Computed values

[r2SCAN] ErNiGe2 in Immm, No. 71: shortest Ni–Ge bond length = 2.33 Å, shortest Er–Ge bond length = 2.87 Å, shortest Er–Ni bond length = 3.07 Å
[r2SCAN] BaLaSi2 in Cmcm, No. 63: Bader volume averaged over Ba sites = 32.6 Å^3, Bader volume averaged over La sites = 28.6 Å^3, Bader volume averaged over Si sites = 28.6 Å^3
[r2SCAN] TiTa2Au in P4mm, No. 99: mean atomic volume = 17 Å³ per atom
[r²SCAN+rVV10] AgSn2Bi in R-3m, No. 166: free-carrier plasma energy without interband screening = 9.37 eV, lowest principal unscreened plasma frequency = 8.39 eV, lowest bulk plasmon energy = 12.43 eV, Q_LSP (−ε′/ε″) at 633 nm = 2.1, solar-weighted absorptance of an optically thick sample = 14 %, luminous transmittance of a 10 nm thick film = 22 %